DFT results

We ran r²SCAN with HSE06 band edges on interstitial S in Mg2CdS3 [Fdd2] and found that its emission width at 300 K (electron capture at charge +1) is 0.40 eV.
We ran r²SCAN+rVV10 on the (110) AgInTeS surface [Cc, monoclinic] (Ag-terminated, with Te beneath, from the bulk band edges) and found that its ionization potential is 5.5 eV.
When a vanadium interstitial in tetragonal zircon BiVO₄ is calculated with HSE (remark: further charges may be stable), the transition level above valence band (+5/+4) is 1.10 eV, the transition level below conduction band (+5/+4) is 2.64 eV, the transition level above valence band (+4/+3) is 1.63 eV, the transition level below conduction band (+4/+3) is 2.11 eV, the transition level above valence band (+3/+2) is 2.53 eV and the transition level below conduction band (+3/+2) is 1.21 eV.
When the (001) zeta phase FeZn₁₃ surface (terminated by a half layer of Zn, with Zn and Zn beneath) is calculated with r²SCAN, the work function is 4.0 eV.
We ran r²SCAN+rVV10 with HSE06 band edges on F_Te in stannite Cu₂ZnSiTe₄ and found that its transition level above valence band (+1/-1) is 0.88 eV and its transition level below conduction band (+1/-1) is 0.16 eV.
We ran r²SCAN with HSE06 band edges on v_Be in Be₄Te₃Se [P-4m2, tetragonal] (Wyckoff site 2g, x = 0, y = 0.5, z = 0.61) (remark: further charges may be stable) and found that its unpaired electrons (charge -1) is 1 and its unpaired electrons (charge -2) is 0.00.
We ran r²SCAN with HSE06 band edges on La_Sr in Sr₃Mg₂Cu₂As₄ [P-3m1, trigonal] (1a position with (x, y, z) = (0, 0, 0)) (remark: further charges may be stable) and found that its unpaired electrons (charge +1) is 0.00 and its unpaired electrons (charge 0) is 1.
We ran r²SCAN+rVV10 with HSE06 band edges on v_Y in YBiSe₃ [P2₁/m, monoclinic] (remark: further charges may be stable) and found that its zero phonon line (electron capture at charge +1) is 1.00 eV, its relaxation energy (electron capture at charge +1) is 0.87 eV, its mean phonon energy (electron capture at charge +1) is 13 meV, its lower bound on the Huang Rhys factor (electron capture at charge +1) is 69.0 and its classical barrier to nonradiative capture (electron capture at charge +1) is 0.00 eV.
We ran r²SCAN on v_Au[0] in Ca₄MgAu [F-43m, cubic] (at the Au-rich extreme) and found that its unrelaxed formation energy is 2.16 eV.
We ran r²SCAN on the (100) surface of CsCl-type MgPd [Pm-3m] (ending in half a plane of Pd over Mg) and found that its tensile surface stress averaged over directions is 0.9 N/m.
When the (100) rutile TiO₂ surface (O-terminated, with Ti beneath, from the bulk band edges) is calculated with HSE, the electron affinity is 5.2 eV. In the lab, TiO2 (rutile, P42/mnm) shows an electron affinity of 4 eV.
We ran r²SCAN with HSE06 band edges on v_Ga in hexagonal Ga₂S₃ (lattice site 6a (0.01 0.33 0), growth environment most favourable for its incorporation) (remark: further charges may be stable) and found that its formation energy with Fermi level in mid gap is 1.44 eV.
We ran HSE on the (101) surface of Ba2Mn2OSe2F2 [I4/mmm] (ending in half a plane of Se over F, from the bulk band edges) and found that its ionization potential is 4.7 eV.
We ran HSE on Te vacancy in ScAlTeO6 [P-31c] (remark: further charges may be stable) and found that its transition level above valence band (-2/-4) is 3.12 eV, its transition level below conduction band (-2/-4) is 2.18 eV, its transition level above valence band (-4/-6) is 3.71 eV and its transition level below conduction band (-4/-6) is 1.58 eV.
When the (011) SrMo₆Se₄S₄ surface [P1, triclinic] (S-terminated, with a half layer of Se and Mo beneath) is calculated with r²SCAN, the work function is 5.2 eV.
When Hᵢ in Hf₂N₂Se [P6₃/mmc, hexagonal] is calculated with HSE, the transition level above valence band (+1/-1) is 1.04 eV and the transition level below conduction band (+1/-1) is 0.43 eV.